Calculated properties

crystal & symmetry & theory & result \\
\hline
tetragonal Au1 Bi1 Nb1 & I4/mmm, no. 139 & r2SCAN & EFG V$_{zz}$ (Au) 3.61 ×10²¹ V/m²; gold electric field gradient (EFG) asymmetry parameter 0.00 \\
hexagonal Au1 Se2 V1 & P6$_3$/mmc, no. 194 & r2SCAN & EFG V$_{zz}$ (Au) -37.4 ×10²¹ V/m²; gold electric field gradient (EFG) asymmetry parameter 0.03; modulus of the gold nuclear quadrupole coupling e²Qq/h 494 MHz; highest NQR transition frequency for Au 247 MHz \\
monoclinic H1 O6 Os1 Ra2 & Cm, no. 8 & r2SCAN & EFG V$_{zz}$ (Os) 24.6 ×10²¹ V/m²; osmium electric field gradient (EFG) asymmetry parameter 0.88; modulus of the osmium nuclear quadrupole coupling e²Qq/h 512 MHz; highest NQR transition frequency for Os 287 MHz \\
monoclinic In3 Ir1 Sn1 & C2/m, no. 12 & r2SCAN & EFG V$_{zz}$ (Ir) -5.59 ×10²¹ V/m²; iridium electric field gradient (EFG) asymmetry parameter 0.03; modulus of the iridium nuclear quadrupole coupling e²Qq/h 110 MHz; highest NQR transition frequency for Ir 55.1 MHz \\
Pt3AgB & P-6m2 & r2SCAN & EFG V$_{zz}$ (Pt) -12.1 ×10²¹ V/m²; platinum electric field gradient (EFG) asymmetry parameter 0.14 \\
tetragonal In1 Pt1 Ru1 Zr1 & I$\bar{4}$m2, no. 119 & r2SCAN & EFG V$_{zz}$ (Ru) 1.20 ×10²¹ V/m² \\
monoclinic Ba2 Ca2 Rh1 & C2/m, no. 12 & r2SCAN+rVV10 & EFG V$_{zz}$ (Rh) -4.22 ×10²¹ V/m²; rhodium electric field gradient (EFG) asymmetry parameter 0.53 \\
CaPtAl6 & P4/mmm & r2SCAN & EFG V$_{zz}$ (Pt) 6.30 ×10²¹ V/m²; platinum electric field gradient (EFG) asymmetry parameter 0.00 \\
orthorhombic Al2 Au1 La1 Mg1 & Imm2, no. 44 & r2SCAN & EFG V$_{zz}$ (Au) 12.5 ×10²¹ V/m²; gold electric field gradient (EFG) asymmetry parameter 0.66; modulus of the gold nuclear quadrupole coupling e²Qq/h 165 MHz; highest NQR transition frequency for Au 88.4 MHz \\
monoclinic Au1 Ca1 O6 Se2 & C2/c, no. 15 & r2SCAN & EFG V$_{zz}$ (Au) 20.0 ×10²¹ V/m²; gold electric field gradient (EFG) asymmetry parameter 0.51 \\
orthorhombic Cu5 Ir1 Y6 & Cmmm, no. 65 & r2SCAN & EFG V$_{zz}$ (Ir) -2.35 ×10²¹ V/m²; iridium electric field gradient (EFG) asymmetry parameter 0.27; modulus of the iridium nuclear quadrupole coupling e²Qq/h 46.4 MHz; highest NQR transition frequency for Ir 23.4 MHz \\
monoclinic Ir1 Pd1 Sb6 & C2/m, no. 12 & r2SCAN+rVV10 & EFG V$_{zz}$ (Ir) -3.12 ×10²¹ V/m²; iridium electric field gradient (EFG) asymmetry parameter 0.96; modulus of the iridium nuclear quadrupole coupling e²Qq/h 61.6 MHz; highest NQR transition frequency for Ir 35.2 MHz \\
tetragonal Au1 Rh1 Ta1 Zn1 & P4mm, no. 99 & r2SCAN & EFG V$_{zz}$ (Ta) 7.28 ×10²¹ V/m²; modulus of the tantalum nuclear quadrupole coupling e²Qq/h 558 MHz; highest NQR transition frequency for Ta 120 MHz \\
Ti2IrSe6 & C2/m & r2SCAN+rVV10 & EFG V$_{zz}$ (Ir) 12.4 ×10²¹ V/m²; iridium electric field gradient (EFG) asymmetry parameter 0.11 \\
orthorhombic Al1 Ca2 Ir2 Mg1 & Ibam, no. 72 & r2SCAN & EFG V$_{zz}$ (Ir) 2.78 ×10²¹ V/m²; iridium electric field gradient (EFG) asymmetry parameter 0.65; modulus of the iridium nuclear quadrupole coupling e²Qq/h 54.9 MHz; highest NQR transition frequency for Ir 29.4 MHz \\
tetragonal Co2 Ir1 Rh9 & P4/mmm, no. 123 & r2SCAN & EFG V$_{zz}$ (Ir) -1.97 ×10²¹ V/m²; iridium electric field gradient (EFG) asymmetry parameter 0.00 \\
Ca2Au6Zn3 & R-3c & r2SCAN & EFG V$_{zz}$ (Au) 16.7 ×10²¹ V/m²; gold electric field gradient (EFG) asymmetry parameter 0.69 \\
hexagonal Au1 Pr1 Sn1 & P6$_3$mc, no. 186 & r2SCAN & EFG V$_{zz}$ (Au) 10.9 ×10²¹ V/m²; gold electric field gradient (EFG) asymmetry parameter 0.00; modulus of the gold nuclear quadrupole coupling e²Qq/h 145 MHz; highest NQR transition frequency for Au 72.3 MHz \\
rhombohedral Al1 Cu2 Pt1 Sc4 & R$\bar{3}$m, no. 166 & r2SCAN & EFG V$_{zz}$ (Pt) 2.27 ×10²¹ V/m²; platinum electric field gradient (EFG) asymmetry parameter 0.00 \\
hexagonal B3 Ir2 & P6$_3$/mmc, no. 194 & r2SCAN & EFG V$_{zz}$ (Ir) -41.2 ×10²¹ V/m²; iridium electric field gradient (EFG) asymmetry parameter 0.00; modulus of the iridium nuclear quadrupole coupling e²Qq/h 814 MHz; highest NQR transition frequency for Ir 407 MHz \\
tetragonal Au1 Cu2 Se4 Sn1 & I$\bar{4}$2m, no. 121 & r2SCAN & EFG V$_{zz}$ (Au) 1.82 ×10²¹ V/m²; gold electric field gradient (EFG) asymmetry parameter 0.00 \\
monoclinic Au2 Ca3 Sn2 & C2/m, no. 12 & r2SCAN & EFG V$_{zz}$ (Au) 43.8 ×10²¹ V/m²; gold electric field gradient (EFG) asymmetry parameter 0.43; modulus of the gold nuclear quadrupole coupling e²Qq/h 579 MHz; highest NQR transition frequency for Au 298 MHz \\
orthorhombic Ir1 Rh14 Zn1 & Amm2, no. 38 & r2SCAN & EFG V$_{zz}$ (Ir) -5.33 ×10²¹ V/m²; iridium electric field gradient (EFG) asymmetry parameter 0.23; modulus of the iridium nuclear quadrupole coupling e²Qq/h 105 MHz; highest NQR transition frequency for Ir 53.1 MHz \\
Ta5Mo4Au & P4/mmm & r2SCAN & EFG V$_{zz}$ (Au) -13.6 ×10²¹ V/m²; gold electric field gradient (EFG) asymmetry parameter 0.00; modulus of the gold nuclear quadrupole coupling e²Qq/h 180 MHz; highest NQR transition frequency for Au 89.8 MHz \\
Y6IrS5 & C2/m & r2SCAN & EFG V$_{zz}$ (Ir) 8.20 ×10²¹ V/m²; iridium electric field gradient (EFG) asymmetry parameter 0.30; modulus of the iridium nuclear quadrupole coupling e²Qq/h 162 MHz; highest NQR transition frequency for Ir 82.2 MHz \\
tetragonal Ir1 Ni3 Sn4 Sr2 & P$\bar{4}$m2, no. 115 & r2SCAN & EFG V$_{zz}$ (Ir) -2.59 ×10²¹ V/m²; iridium electric field gradient (EFG) asymmetry parameter 0.00 \\
monoclinic Co5 Ir1 & C2/m, no. 12 & r2SCAN & EFG V$_{zz}$ (Ir) -3.36 ×10²¹ V/m²; iridium electric field gradient (EFG) asymmetry parameter 0.24; modulus of the iridium nuclear quadrupole coupling e²Qq/h 66.4 MHz; highest NQR transition frequency for Ir 33.5 MHz \\
HgBe2In2I6 & P-1 & r2SCAN+rVV10 & EFG V$_{zz}$ (Hg) -13.4 ×10²¹ V/m²; mercury electric field gradient (EFG) asymmetry parameter 0.63; modulus of the mercury nuclear quadrupole coupling e²Qq/h 125 MHz; highest NQR transition frequency for Hg 66.5 MHz \\
Mg2AuGa2 & C2/m & r2SCAN & EFG V$_{zz}$ (Au) -20.0 ×10²¹ V/m²; gold electric field gradient (EFG) asymmetry parameter 0.84; modulus of the gold nuclear quadrupole coupling e²Qq/h 265 MHz; highest NQR transition frequency for Au 147 MHz \\
monoclinic Au1 In1 Mg3 & C2/m, no. 12 & r2SCAN & EFG V$_{zz}$ (Au) 7.37 ×10²¹ V/m²; gold electric field gradient (EFG) asymmetry parameter 0.23; modulus of the gold nuclear quadrupole coupling e²Qq/h 97.5 MHz; highest NQR transition frequency for Au 49.1 MHz \\
tetragonal Al5 Pt1 Zr1 & P4/mmm, no. 123 & r2SCAN & EFG V$_{zz}$ (Pt) 11.0 ×10²¹ V/m²; platinum electric field gradient (EFG) asymmetry parameter 0.00 \\
BaPtIn3 & P4/nmm & r2SCAN & EFG V$_{zz}$ (Pt) -6.96 ×10²¹ V/m²; platinum electric field gradient (EFG) asymmetry parameter 0.00 \\